Calculated properties

Crystal	Space group	System	Theory	Result
O5Ta2	Cm, No. 8	+4.5% uniaxial strain along [001]	MACE-MPA-0+D3(BJ) (machine-learned potential)	strain energy per atom 22.28 meV/atom; stress along the uniaxial loading direction (positive for tension) 11.99 GPa
CuPt-ordered AsGa2P	-	+1.5% biaxial strain in the (11-20) plane	PET-OMat-S (machine-learned potential)	strain energy per atom 4.648 meV/atom; average in-plane normal stress (+ tensile, − compressive) 2.166 GPa
zinc-blende InP	F-43m	+1% biaxial strain in the (001) plane	PBE	strain energy per atom 1.353 meV/atom; average in-plane normal stress (+ tensile, − compressive) 0.822 GPa
MoO6W	P4/nmm, No. 129	+0.5% biaxial strain in the (001) plane	PBE	strain energy per atom 0.793 meV/atom; average in-plane normal stress (+ tensile, − compressive) 1.903 GPa